Simulation summary

r2SCAN predicts that CoPt2V (space group P4/mmm) has a bulk modulus of 219 GPa.